Calculated properties

HoScSb2 in R-3m by DFT (PBEsol) → density of states within about 0.2 eV of the Fermi energy 4.549 states/eV per atom, ⟨vF⟩ 0.386 10⁵ m/s, spin polarization around the Fermi energy -95.50 %, highest spin magnetic moment among all atomic sites 3.576 μB
SrCdSi3 in I4mm by DFT (PBE) → density of states within about 0.2 eV of the Fermi energy 0.318 states/eV per atom
BiSb3 (bismuth antimonide) in R3m by DFT (PBE) (remark: doubtful) → density of states within about 0.2 eV of the Fermi energy 0.057 states/eV per atom
(100)-oriented intermetallic PdNi surface in C2/m, 17.1 Å film by DFT (PBEsol) → density of states within about 0.2 eV of the Fermi energy 1.590 states/eV per atom, spin polarization around the Fermi energy -76.77 %, highest spin magnetic moment among all atomic sites 0.856 μB
(0001)-oriented hexagonal close-packed ruthenium metal surface, 8.5 Å film by LDA (VWN)+SOC → density of states within about 0.2 eV of the Fermi energy 1.194 states/eV per atom
(001)-oriented intermetallic Fe2Ni3 surface in Immm, 6.3 Å film by DFT (PBE) → density of states within about 0.2 eV of the Fermi energy 1.125 states/eV per atom, spin polarization around the Fermi energy -74.24 %, highest spin magnetic moment among all atomic sites 2.790 μB
(11-20)-oriented hexagonal titanium diboride surface, 10.6 Å film by r2SCAN meta-GGA → density of states within about 0.2 eV of the Fermi energy 0.434 states/eV per atom
(111)-oriented face-centered cubic gold surface, 18.8 Å film by DFT (PBEsol) → density of states within about 0.2 eV of the Fermi energy 0.298 states/eV per atom